{"compound": "BaAuO2", "space_group": "P63/mmc", "method": "r2SCAN", "magnetic moment [μB/atom]": 0.2}
{"compound": "Ni2FeO4", "space_group": "Fd-3m", "method": "r2SCAN+U", "magnetic moment [μB/atom]": 0.3}
{"compound": "MnTeCl₆", "space_group": "C2/m", "method": "r2SCAN+U+rVV10", "magnetic moment [μB/atom]": 0.0}
{"compound": "In2NpCl3F3", "space_group": "Amm2", "method": "r2SCAN", "magnetic moment [μB/atom]": 0.3}
{"compound": "RbCaNpCl6", "space_group": "P-31c", "method": "r2SCAN+rVV10", "magnetic moment [μB/atom]": 0.4}
{"compound": "BaCuMnSe₃", "space_group": "P2₁/m", "method": "r2SCAN", "magnetic moment [μB/atom]": 0.7}
{"compound": "Ca2RhTiO6", "space_group": "P21/c", "method": "r2SCAN", "magnetic moment [μB/atom]": 0.1}
{"compound": "Co₃Ni", "space_group": "P2₁/m", "method": "r2SCAN", "magnetic moment [μB/atom]": 1.5}
{"compound": "C8H13CuN5O7", "space_group": "P-1", "method": "r2SCAN+rVV10", "magnetic moment [μB/atom]": 0.0}
{"compound": "SrZnIO₆", "space_group": "P312", "method": "r2SCAN", "magnetic moment [μB/atom]": 0.1}
{"compound": "MgNi₂", "space_group": "Fd3̄m", "method": "r2SCAN", "magnetic moment [μB/atom]": 0.2}
{"compound": "K₂PuBr₂Cl₄", "space_group": "C2/m", "method": "r2SCAN+U", "magnetic moment [μB/atom]": 0.4}